{"compound": "tetragonal LaPt2Ga2", "space_group": "P4/nmm", "method": "vdW-DF2", "calculated band gap [eV]": 0.00}
{"compound": "tetragonal carbon dioxide", "space_group": "P4_2/mnm", "method": "HSE06+D3", "remark": "doubtful", "m_h* (harmonic average over directions) [m_0]": 3.482}
{"compound": "rhombohedral Pb4GeSe3Te2", "space_group": "R-3m", "system": "with the lattice vectors of Pb4SnSe3Te2", "method": "HSE06 hybrid DFT", "calculated band gap [eV]": 0.80}
{"compound": "Mn4N", "space_group": "Pm-3m", "system": "+1.5% biaxial strain in the (110) plane", "method": "DFT (PBEsol)", "remark": "doubtful: the run may have ended in a false, metastable or unconverged electronic or spin state", "total magnetic moment per atom [μ_B/atom]": 0.29, "observed": "unstrained Mn4N (Pm-3m): saturation moment per atom 0.194 μB"}